rSCAN gives AlIn3N4 (Pm-3m) (remark: doubtful: the cell and its end members may not have kept one structure) an energy of mixing from InN and AlN in the Fm-3m structure of 209.1 meV/atom.